Calculated properties

At the HSE06 level, a substitutional Nb dopant (Nb_Ge) in diamond-cubic Ge (space group Fd3̄m) (charge state +1, Nb relaxed off-center, resembling an interstitial–vacancy pair) (remark: rough, as its electronic state depends on the k-points; the force constants are rough) shows a smallest eigenvalue of the on-site force-constant matrix of Nb of 11.9 eV/Å², an intermediate principal value of the onsite force-constant tensor Φ_ii of the niobium atom of 14.2 eV/Å² and a largest eigenvalue of the on-site force-constant matrix of Nb of 16.2 eV/Å².